DFT results

1. Ca4Sn3O10 (space group Cmce): r²SCANh formation energy -2.33 eV atom⁻¹
2. Mg3(BO3)2 (space group Pnnm): r²SCAN+rVV10 formation energy -2.93 eV atom⁻¹
3. V5Ge (space group P42/mmc): r²SCAN+rVV10 formation energy -0.29 eV atom⁻¹
4. cubic Sc<sub>3</sub>SnB (space group Pm-3m): r2SCAN formation energy -0.69 eV atom⁻¹
5. monoclinic Na<sub>2</sub>ZrTeO<sub>6</sub> (space group P2<sub>1</sub>/c): r²SCAN+rVV10 formation energy -2.30 eV atom⁻¹
6. Na2IrO3 (space group C2/m): r2SCAN formation energy -1.39 eV atom⁻¹
7. monoclinic Y<sub>6</sub>As<sub>5</sub>Te (space group C2/m): r2SCAN formation energy -1.81 eV atom⁻¹
8. orthorhombic MnCo<sub>5</sub> (space group Cmmm): r2SCAN formation energy -0.07 eV atom⁻¹
9. rhombohedral ordered Mg<sub>0.5</sub>Hg<sub>0.5</sub>Te (space group R3m): r²SCAN+rVV10 formation energy -0.58 eV atom⁻¹
10. tetragonal MoPd<sub>8</sub> (space group I4/mmm): r2SCAN formation energy -0.09 eV atom⁻¹
11. MgIn2Ge2 (space group P-3m1): r2SCAN formation energy 0.01 eV atom⁻¹
12. YMnO3 (space group P63cm): r2SCAN formation energy -3.04 eV atom⁻¹
13. triclinic Bi<sub>2</sub>FeGaO<sub>6</sub> (space group P1): HSE06 formation energy -1.47 eV atom⁻¹
14. tetragonal Li<sub>4</sub>Ni<sub>3</sub>O<sub>3</sub>F<sub>4</sub> (space group I4/mmm): r²SCAN+U formation energy -2.31 eV atom⁻¹
15. Ba3AlS4Cl (space group Pnma): r2SCAN formation energy -2.30 eV atom⁻¹
16. tetragonal ordered BeTe<sub>0.5</sub>Se<sub>0.5</sub> (space group P-4m2): r2SCAN formation energy -0.66 eV atom⁻¹